Formula  Case  Method  Remark  Free-surface segregation energy from a substitutional site in bulk Ir (negative if bound) (solute on the Ir fracture surface) [eV]
interfacial Mg in the Ir(111)/Al$_{2}$O$_{3}$(0001) coincidence interface (alpha polymorph of Al$_{2}$O$_{3}$, Al-terminated)  one solute atom per 0.77 nm², matched at 3:1 surface cells, rotated by 30°, Al2O3 strained by -1.1% and -1.1%  DFT (r2SCAN)  not checked against measurements; an idealized interface, with no sites tried inside the Al2O3; the cell's two interfaces act on each other across the thin layer  -0.72